Task: estimate the PBEsol result for the WPt5Zn4 (101) surface in P4/mmm, No. 123 (5.5 Å thin film).
Answer: avg. NN distance r_NN 2.555 Å, extent of the slab's atomic coordinates along the surface normal 6.581 Å and shortest interatomic contact 2.530 Å

Q: What does PBEsol give for the Fe5PtPdNi3 (010) surface in Amm2, No. 38 (3.6 Å thin film)?
A: The avg. NN distance r_NN is 2.404 Å, the extent of the slab's atomic coordinates along the surface normal is 2.918 Å and the shortest interatomic contact is 2.322 Å.

Task: estimate the r2SCAN result for the CaWO4 (101) surface in I41/a, No. 88 (4.7 Å thin film).
Answer: avg. NN distance r_NN 1.862 Å, extent of the slab's atomic coordinates along the surface normal 4.323 Å and shortest interatomic contact 1.772 Å

Task: estimate the r2SCAN result for the NbRh5 (100) surface in Cmmm, No. 65 (7.7 Å thin film).
Answer: avg. NN distance r_NN 2.618 Å, extent of the slab's atomic coordinates along the surface normal 5.662 Å and shortest interatomic contact 2.578 Å